First-principles data

According to r2SCAN+rVV10, monoclinic Li₂ZrO₃ has a formation energy of -3.00 eV/atom. In the lab, it shows a formation enthalpy of -1762.3 kJ/mol (298 K). At the PBE+D3 level, schreibersite (Fe₃P) shows a formation energy of -0.43 eV/atom. When it is measured, the formation enthalpy is -163 kJ/mol (tetragonal).